Calculated properties

tetragonal mercury(II) iodide in #141, atomically thin sheet, 1L nanosheet
functional: rVV10
computed Eg: 1.72 eV
experiment: bulk HgI2 (red tetragonal, P42/nmc): band gap = 2.1 eV (300 K)

rhombohedral Ta₆Nb in #148
functional: LDA
density of states within about 0.4 eV of the Fermi energy: 1.364 states/eV per atom

tetragonal Sn₃Ge₂Si in #119, (100) surface plane, film thickness: 8.6 Å, termination: H
functional: PBEsol
surface formation energy with respect to the bulk and H₂ molecules: 0.390 J m⁻²

HfCo4Ag in F-43m, neutral N interstitial, 24-atom cell
functional: HSE12s
density of states within about 0.4 eV of the Fermi energy: 0.266 states/eV per atom
spin polarization P close to the Fermi level: 13.20 %
net spin magnetisation per cell: 28.6 Bohr magnetons
maximum spin magnetic moment on a single atom: 2.219 Bohr magnetons